compound & symmetry & system & theory & remark & result \\
\hline
MoCl$_{2}$* + H* -> MoCl* + HCl* step on the Si-terminated tetragonal MoSi$_{2}$(112) slab & - & - & harmonic transition-state theory on r²SCAN+rVV10//rev-vdW-DF2 & the same calculation in rev-vdW-DF2 missed its lab check on barriers & log10(k$_{f}$/s⁻¹) at 200 °C, per site at unit coverages -6.8; log10(k$_{f}$/s⁻¹) at 300 °C, per site at unit coverages -3.1; log10(k$_{f}$/s⁻¹) at 400 °C, per site at unit coverages -0.6; log10 of the reverse rate coefficient in s⁻¹ per surface site at 300 °C, for unit coverages of the reacting species 10.7 \\
hexagonal LuIr$_{3}$B$_{2}$ & P6/mmm, No. 191 & - & HSE06 hybrid DFT & not checked against measurements; the lattice has imaginary phonons at 295 K in one or more functionals & S$_{F}$, summed over both spins 16.2 Å⁻²; Fermi velocity averaged over the Fermi surface 6.80 ×10⁵ m/s; electronic density of states at the Fermi energy, N(E$_{F}$) 0.210 states/(eV atom) \\
gaseous NiCl2(NCMe) & - & name: (acetonitrile)dichloronickel & ωB97M-V without VV10//ωB97X-D3(BJ) & - & permanent electric dipole moment 8.78 D \\
cubic GaP & F-43m, No. 216 & beryllium replacing gallium at the intrinsic stacking fault on the (111) plane, q = -1, with respect to the same defect in the bulk on the polar fault's low-energy side & HSE06 on r²SCAN geometries (VASP) & not checked against measurements; uncertain by about 0.005 eV from the potential step across the fault & site energy ΔE in a hexagonal (h) stacking environment, 0.4 Å from the centre of the planar defect towards the cation-terminated face 0.039 eV; E$_{site}$ (hexagonal stacking, 2.8 Å from the fault midplane toward the anion face) 0.028 eV; site energy at 5.9 Å from the fault center toward the anion face (cubic stacking) 0.002 eV \\